First-principles data

We ran r2SCAN on Li3Ho4F15 in Pmma and found that its volumetric mass density is 5.61 g/cc and its energy relative to competing phases is 70 meV per atom.
When RbNaMgBr2Cl2 in P21/c, no. 14 is calculated with r2SCAN, the volumetric mass density is 3.13 g/cc, the energy relative to competing phases is 33 meV per atom and the E_coh is 3.25 eV per atom.
We ran r2SCAN on Tb5YN4 in P-3m1 and found that its volumetric mass density is 8.43 g/cc, its energy relative to competing phases is 27 meV per atom and its density of states at the Fermi level is 0.26 per eV per atom.
When niobium vanadium oxide (Nb2V2O5) in C2/m, no. 12 is calculated with r2SCAN+U, the volumetric mass density is 6.11 g/cc, the energy relative to competing phases is 102 meV per atom and the density of states at the Fermi level is 0.32 per eV per atom.
We ran r2SCAN on BeAl2SnP4 in I-4 and found that its volumetric mass density is 3.13 g/cc, its energy relative to competing phases is 9 meV per atom and its E_coh is 3.99 eV per atom.
We ran r2SCAN+rVV10 on Cu2HgSnTe3S in Cm, no. 8 and found that its volumetric mass density is 6.53 g/cc, its energy relative to competing phases is 35 meV per atom, its E_coh is 3.08 eV per atom and its density of states at the Fermi level is 0.02 per eV per atom.
We ran r2SCAN on the Lu-Mg-Cu-Sn compound Lu3MgCu4Sn4 in P-43m, no. 215 and found that its volumetric mass density is 8.41 g/cc, its energy relative to competing phases is 23 meV per atom, its E_coh is 4.10 eV per atom and its density of states at the Fermi level is 0.29 per eV per atom.
We ran r2SCAN on indium tantalum sulfide (InTaS2) in P-6m2, no. 187 and found that its volumetric mass density is 7.14 g/cc, its energy relative to competing phases is -36 meV per atom, its E_coh is 5.07 eV per atom and its density of states at the Fermi level is 0.34 per eV per atom.